Simulation summary

crystal & system & functional & remark & result \\
\hline
unpassivated Si(100) reconstructed into asymmetric dimers with p(2×2) periodicity & band of the N-C stretch of CH3 bonded to N (mixed with the rock of CH3 bonded to C; the lower in wavenumber of 2 such; 2 modes per cell) at the reacting site after the step Hf(NEtMe)4 → Hf(NEtMe)3* + NEtMe*, in-plane cell area of 1.2 nm² & DFT (PBEsol) & not checked against measurements; the product may have lower forms; rough, from few k-points & absolute IR intensity A per cell (E ∥ surface, both directions summed) 210 km/mol \\
SiO2(101) (α-cristobalite, 4.9 NH2/nm²) & band of the antisymmetric N-H stretch of weakly hydrogen-bonded NH2 bonded to Si (3 modes per cell) at the reacting site before the step N-H* + Hf(NEtMe)4 → N-Hf(NEtMe)3* + HNEtMe, in-plane cell area of 1.6 nm² & r2SCAN+rVV10 & not checked against measurements; one of several forms of this termination & surface-normal component of the infrared intensity per cell 16 km/mol \\